Within PBEsol on HSE06 geometries, a vanadium dopant on an indium site in bixbyite In₂O₃ in Ia3̄ (charge +1, spin 1/2, on the In site with 6 O at a mean 2.19 Å, about C2 symmetry, nucleus: In with 6 O at 2.11 to 2.26 Å, 3.83 Å from the atom with the most spin, mean of 2 alike) (remark: the isotropic part lacks core polarization) is found to have an isotropic ¹¹⁵In hyperfine coupling a of 70.8 MHz and an axial ¹¹⁵In hyperfine coupling b (A∥ = a + 2b) of 0.64 MHz.